First-principles data

Task: estimate the HSE06 result for a Ge dangling bond (backed by three Si) near the interface of SiO2 on relaxed Si0.75Ge0.25(001) (0.6 Å into the Si0.75Ge0.25 from interface 2) (remark: one site in one model; this method failed its lab check on Si and SiC).
Answer: vertical CTL from q = 0 to q = -1 with respect to the Si0.75Ge0.25 VBM 1.11 eV, relaxation energy after the vertical transition from charge 0 to -1 0.40 eV, vertical CTL from q = -1 to q = 0 with respect to the Si0.75Ge0.25 VBM 0.19 eV, relaxation energy after the vertical transition from charge -1 to 0 0.52 eV and configuration coordinate displacement ΔQ for the 0/-1 transition 4.2 amu^½ Å

Task: estimate the HSE06 result for a Si vacancy near the interface of pseudomorphic Si0.75Ge0.25 on Si(001) (4.8 Å into the Si0.75Ge0.25 from interface 1, at a site bonded to 4 Si) (remark: one site in one model; a nearby site is lower; a lower state of another sort isn't counted; includes a wider rearrangement of the stack; this method missed its lab check).
Answer: vertical CTL from q = 0 to q = -1 with respect to the Si0.75Ge0.25 VBM 0.69 eV, relaxation energy after the vertical transition from charge 0 to -1 0.16 eV, vertical CTL from q = -1 to q = 0 with respect to the Si0.75Ge0.25 VBM 0.37 eV, relaxation energy after the vertical transition from charge -1 to 0 0.16 eV and configuration coordinate displacement ΔQ for the 0/-1 transition 2.8 amu^½ Å